First-principles data

| formula | symmetry | system | method | CBM depth below vacuum [eV] |
|---|---|---|---|---|
| CuGeAsS | R3m | (11-20) surface, 7.6 Å film | r²SCAN | 4.69 |
| BiCdBaF(100) surface | P4/nmm, tetragonal | 6.9-Å-thick slab | rev-vdW-DF2 | 2.91 |